DFT results

With HSE06, we obtain for a (11-20)-oriented surface of rhombohedral BiGaO3 (space group R-3) (10.3-Å-thick slab) an electron affinity (EA) of 2.59 eV. With r²SCAN, we obtain for a (100)-oriented surface of orthorhombic Ni2GaGe2 (space group Pmmn) (8.0-Å-thick slab) a D(E) averaged from about 0.2 eV below to about 0.2 eV above E_F of 0.372 states/eV per atom. Calculations on a (10-10)-oriented surface of hexagonal La6In2Al (space group P-62m) (21.9-Å-thick slab) with mBEEF (remark: doubtful: it includes the strain energy of another functional's geometry) yield a specific surface energy of 0.79 J/m^2. Calculations on the (001) surface of La2NiAgZn (space group P21/m) (20.7 Å film) with WC yield a D(E) averaged from about 0.2 eV below to about 0.2 eV above E_F of 0.775 states/eV per atom. Calculations on a (100)-oriented surface of tetragonal Sc2As (space group P4/nmm) (11.8-Å-thick slab) with r2SCAN+SOC yield a workfunction of 3.44 eV. Calculations on tetragonal Fr2PdF4 (space group P4/mmm) with r²SCAN yield a unit-cell parameter a of 6.664 Å and a unit cell dimension c of 4.128 Å. Calculations on a (11-20)-oriented surface of rhombohedral Sc2SbTe (space group R3m) (6.0-Å-thick slab) with r²SCAN yield an average nearest-neighbour interatomic distance of 2.822 Å, a geometric slab thickness excluding atomic radii of 4.672 Å and a shortest interatomic distance of 2.761 Å. With r²SCAN, we obtain for a neutral Te interstitial (Te(i)) in monoclinic Sc4GaTe2Se (space group P2/m) (pure-element reservoirs, 32-atom supercell) (remark: doubtful: a label or description may not fit the structure that was computed) a defect formation energy of 2.00 eV. Calculations on the (010) surface of Cd3S2Se (space group Cc) (3.6 Å film) with HSEsol yield an IP of 6.32 eV. Calculations on Pd on the Ir site (PdIr) in cubic Y2IrRh (space group Fm-3m) (1 out of 8) with vdW-DF2 yield a D(E) averaged from about 0.4 eV below to about 0.4 eV above E_F of 0.479 states/eV per atom. With HSE06, we obtain for monoclinic Y2Cu3Ga2 (space group C2/m) a formation enthalpy of -0.46 eV/atom. Calculations on Ti on the Ga site (TiGa) in chalcopyrite CuGaSe2 (1 out of 8) with HSE06 (remark: doubtful: it includes the strain energy of another functional's geometry) yield an energy of substitution of -0.83 eV.